Simulation summary

Crystal; Case; Functional; Remark; Cl-Ga distance at the transition state (a bond that the reaction forms) [Å]; Si-F distance at the transition state (a bond that the reaction forms) [Å]; Si-Cl distance at the transition state (a bond that the reaction breaks) [Å]; Lower bound on the transition state's imaginary frequency [cm-1]
F-terminated β-Ga2O3(010) (11.6 F/nm²); ligand transfer F* + SiF3Cl → Cl* + SiF4, which hands Cl to a top Ga atom (originally bonded to 3 F and 2 O), 1.37 nm² supercell; r2SCAN+rVV10; the surface is metastable, as it has a lower form; 2.33; 1.75; 2.32; 75